With r2SCAN+rVV10//rev-vdW-DF2, we obtain for CH3C(CH2)CH2 adsorbed on Al/Cu-terminated η2-CuAl(001) (axes b < c < a) (remark: the same calculation in rev-vdW-DF2 missed its lab check) a formation energy referenced to gas-phase CH₄ and H₂ of 2.67 eV. With HSE, we obtain for Na substituting for Al in tetragonal AlInP₂ (P4̄m2) (Δμ_i = 0 for all elements, relative to the elemental phases) (remark: not checked against measurements) a ΔE_f(q = -2) with the Fermi energy at the VBM of 4.83 eV. With r2SCAN+rVV10, we obtain for a single tungsten adatom on Cu(111) whose surface layer is a quarter Mg (remark: functionals disagree on its spin; the added element's arrangement is assumed) a place-exchange energy with a surface atom of -1.547 eV. Calculations on a short-circuited VN(111)/Ga₀.₆₇Sc₀.₃₃N(0001)/VN(111) capacitor with a wurtzite film and N-terminated electrodes (abrupt single-domain model, film of 8 cation layers, zigzag-chain ordering of the minority cation, NaCl-type VN coherently strained to the film, at the interface where P points from the film into the electrode) with r2SCAN+rVV10 (remark: not checked against measurements; an electrode reconstructed) yield an interfacial separation (outermost film cations to first electrode plane) of 1.99 Å, a buckling of the first electrode layer of 0.08 Å, a Bader charge per unit area of the electrode half nearer the interface of -4.92 e/nm², an average Bader charge of the film's outermost N atoms of -1.63 e and a signed distance from the film's outermost cation plane to its outermost nitrogen atom (outward positive) of -0.61 Å. Calculations on an In atom (in C2H6In; bonded to 2 C, and to 4 W of the surface) of the adsorbed product of the step InMe3 → InMe2* + Me* on clean (110) surface of tungsten (surface concentration Γ = 0.88 nm⁻²) with PBEsol ΔSCF on r2SCAN+rVV10 geometries (remark: not checked against measurements; the product may have lower forms) yield a work-function-corrected In 3d5/2 core-level shift relative to In bonded to 3 C in gaseous InMe3 (adsorbate-free surface Φ added) of -2.09 eV. With rev-vdW-DF2//r2SCAN+rVV10, we obtain for the reaction Ni* + 2 HCl(g) + 2 pyridine(g) → Ni vacancy holding 2 H + NiCl2(py)2(g) (py = pyridine) at a top Ni atom (originally bonded to 5 O) on clean NiO(100) surface (lateral cell area of 1.38 nm²) (remark: not checked against measurements; a structure isn't fully relaxed; another spin state is close in energy) a total reaction energy per atom removed of -2.02 eV. With DD-PBE0 on HSE06 geometries, we obtain for Fe substituting for Ga adjacent to Al substituting for Ga in wurtzite GaN (P6₃mc) (charge 0, spin 5/2, about C1 symmetry, nucleus: Ga with 4 N at 1.94 to 1.95 Å, 3.18 Å from the atom with the most spin, the lower in isotropic coupling's size of 2 such) (remark: the isotropic part lacks core polarization) an isotropic hf interaction constant a of ⁶⁹Ga of 6.69 MHz and an axial hyperfine coupling constant b of ⁶⁹Ga (with A∥ = a + 2b) of 1.05 MHz. With ωB97M-V//ωB97X-D3(BJ), we obtain for the gas-phase ligand exchange Pt(CH₃)₂(cod) + TiCl₄ → Pt(CH₃)(cod)Cl + Ti(CH₃)Cl₃ (cod: 1,5-cyclooctadiene) (remark: not checked against measurements) a ΔH‡(298 K) relative to separated reactants on the singlet surface of 58.5 kJ mol⁻¹. With HSE06 on r2SCAN+rVV10 geometries, we obtain for planar-constrained hexagonal h-AlN with 4.17% of the cations replaced by Ga and 4.17% by La (zero pressure, one Al₄₄Ga₂La₂N₄₈ SQS) (remark: not checked against measurements) a ΔE_v relative to wurtzite (anion alignment) of 0.81 eV and a conduction band edge position relative to the wurtzite conduction band edge, aligned at the anions of 0.08 eV. With PBEsol ΔSCF on r2SCAN+rVV10 geometries, we obtain for an O atom (in HO3Ru; bonded to Ru, and to Ge of the surface) of reacted RuO4 (split into GeHO3Ru (with GeH from the slab, on Ge) and O (on Ge)) on H/Ge(100)-(2×1) (1 ML, one H per dimer atom) (surface concentration Γ = 0.78 nm⁻²) (remark: not checked against measurements; other products may be lower; less sure, as electrons probably drifted into a level that the hole pulls down) a ΔBE(O 1s) vs. O bonded to Ru in RuO₄(g) of -5.29 eV. Calculations on a C atom (in C8H19N2Ta; bonded to 3 H and C; one of 5 alike) of the adsorbed product of the step O-H* + O-Ta(NtBu)(NEt2)2* → (O)2Ta(NtBu)(NEt2)* + HNEt2 (earlier: Ta(NtBu)(NEt2)3 binds at O-H and loses NEt2 as HNEt2) on a-InGaZnO₄ with OH coverage of 6.9 nm⁻² (surface concentration Γ = 0.86 nm⁻²) with HSE06 ΔSCF on r2SCAN+rVV10 geometries (remark: not checked against measurements; one small patch, and a learned potential made the glass; the surface is metastable, as it has a lower form; the product may have lower forms) yield a core-level C 1s binding-energy shift (relative to C bonded to 3 H and C in gaseous Ta(NtBu)(NEt2)3, C-C 1.53 Å) of -0.78 eV. Calculations on the band of the C-C stretch of CH bonded to two C and Ru (mixed with the bend of CH bonded to two C and Ru; the 2nd highest in wavenumber of 5 such; 2 modes per cell) at the reacting site after the step RuCp2 → Ru(C5H5)* + C5H5* on clean (0001) surface of ruthenium (lateral cell size 1.0 nm²) with r2SCAN+rVV10 (remark: the product may have lower forms) yield a mean length of the bonds involved in the stretch of 1.455 Å, a Cartesian IFC between the bonded atoms in the bond direction of 22.9 eV/Å² and a fraction of the band's vibrational character from the assigned motion of 61 %.